* RbTlS2 (I4/mcm): r2SCAN+rVV10 formation energy per atom -0.8 eV/atom
* GaSbO4 (I41md): r2SCAN+rVV10 with independent particles and HSE06's gap, at 589 nm refractive-index anisotropy Δn at 589 nm (when below the direct energy gap) 0.084, refractive index at 589 nm (for photon energies below the direct gap) 1.97
* shandite-type Pd3Pb2Se2: r2SCAN V/N 22 Å^3/atom
* LaRu2SiP (I4mm): optB86b-vdW total magnetic moment per atom 0.0 μ_B/atom